| compound | symmetry | functional | separation of the Weyl points nearest the Fermi level by HSE06 [Å⁻¹] | log10 of the conduction electrons per cm³ at 300 K by HSE06 |
|---|---|---|---|---|
| HfNb2C2 | R-3m, no. 166 | HSE06 with spin-orbit coupling | 0.00 | 21.3 |